First-principles data

formula & symmetry & case & theory & remark & result \\
\hline
Rh2CoNi2Al5 & C2/m & - & DFT-PBEsol & without LO-TO splitting & highest zone-center phonon frequency 381 cm-1 \\
Tc2Al & I4/mmm & neutral H interstitial, 27-atom cell & DFT-PBEsol & - & largest shift of a host atom 0.062 Å \\
Sn4SeS7 & - & isolated sheet & DFT-PBE & doubtful & electron affinity 5.0 eV \\
S-MgCuAl2 (001) surface & - & t_film = 14.1 Å & DFT (r2SCAN) & - & surface energy 1.6 J/m2 \\
Pd3PtHg2Te6 & C2/m & - & DFT (r2SCAN) & - & volume 25 Å³/atom \\
CsCNS (100) surface & Pnma & t_film = 12.3 Å & HSE06@PBE & - & calculated band gap 5.1 eV \\
SnSiO4 (010) surface & Cmmm & t_film = 12.9 Å & HSE06@PBE & - & electron affinity 5.4 eV \\
MgCd3I8 & - & isolated sheet & DFT-PBE & - & ionization energy 6.4 eV \\
MnNiGa & P63/mmc & - & DFT-PBEsol & - & density of states within about 0.4 eV of the Fermi level 0.658 states/eV per atom; spin polarisation near the Fermi level -24.19 %; largest spin moment on one atom 2.886 μB \\
α-GeS & - & isolated sheet, 2-layer stack & DFT (LDA) & - & cleavage energy 0.5 J/m2 \\
Hf2Sn6PS15 & Cm & far pair & r2SCAN+D3(BJ) & doubtful: it includes the strain energy of another functional's geometry & interaction energy of the pair (negative for attraction) 0.250 eV \\
Nb4CrN5 & I4/mmm & (110) surface, 8.6 Å film & DFT (r2SCAN) & not the ground state & density of states within about 0.2 eV of the Fermi level 0.363 states/eV per atom; spin polarisation near the Fermi level 3.70 %; largest spin moment on one atom 2.543 μB \\